Formula & Symmetry & Functional & Longitudinal speed of sound in a polycrystal [km/s] & Transverse speed of sound in a polycrystal [km/s] & Elastic Debye temperature [K] \\
\hline
Ga$_{4}$AlIn$_{3}$As$_{4}$Sb$_{4}$ & #8 & PET-OMAD-S (machine-learned potential) & 3.705 & 1.946 & 212.9 \\
NaSr$_{2}$O$_{6}$I & #225 & PBEsol & 5.574 & 3.163 & 438.7 \\
monoclinic AlGa$_2$InPSb$_3$ & No. 6 & MACE-MPA-0 (machine-learned potential) & 4.085 & 2.219 & 240.2 \\
BaSr$_{2}$Te$_{2}$S & #15 & HSE12s & 3.830 & 2.232 & 223.0 \\
BaEuH$_{2}$Cl$_{2}$ & #74 & PBEsol & 3.706 & 2.080 & 254.1 \\
MgScZrIr & F-43m & PBEsol & 4.849 & 2.416 & 306.0 \\
RhNiGe & #216 & PET-OMat-S (machine-learned potential) & 5.123 & 2.393 & 327.3 \\
InGa5N3PAs2 & Cm & PET-OMAD-S (machine-learned potential) & 4.992 & 2.520 & 327.2 \\
Sr2HfZrO6 & P4/m & PBEsol & 6.665 & 3.887 & 537.4 \\
ZrRuCoGa & F-43m & PET-OMat-S (machine-learned potential) & 5.625 & 2.972 & 402.9 \\
FePd5Cu6 & Immm & PBEsol & 4.914 & 2.241 & 321.3 \\
W$_{2}$Mo$_{2}$Ru$_{10}$AgIr & #44 & PBEsol & 6.356 & 3.602 & 494.8 \\